Calculated properties

Calculations on Co4Pd3Ni3 [P3m1] (-1% uniaxial strain along [11-20]) with HISS yield a total magnetic moment per atom of 1.06 Bohr magnetons per atom.

Calculations on rhombohedral In3Ga4P6As [#160] (+2% biaxial strain in the (0001) plane) with PBEsol yield a harmonic mean of the directional hole effective masses of 0.330 mₑ, a strain energy of 8.239 meV atom⁻¹ and a mean in-plane stress σ_∥ (positive = tensile) of 2.905 GPa.

With PBEsol, we obtain for monoclinic Be2HgSe3 [#9] a formation enthalpy of -0.56 eV per atom.

Calculations on cubic Rb2PdH6 [#225] (+1% biaxial strain in the (001) plane, other dimensions held) with PBEsol0 yield a theoretical band gap E_g of 5.19 eV.